crystal  case  functional  remark  (+/-) defect level below the bottom of the conduction band [eV]
substitutional N at the O site in amorphous InGaZnO4  O site with Ga–O = 1.89 Å, Zn–O = 2.02 Å and In–O = 2.18 Å before defect formation  HSE06 (relaxed in HSE06)  a learned potential made the glass; not checked against measurements, and a related check on crystals missed; the RPA puts such levels lower in energy; one site in one model  1.14